Calculations on pyrargyrite (Ag3SbS3) (R3c) (at 2 GPa) with DFT-PBE yield an effective mass of electrons of 0.42 mₑ.
Calculations on cubic double perovskite strontium zinc tungstate (at 2 GPa) with DFT-PBEsol yield an effective mass of electrons of 1.54 mₑ.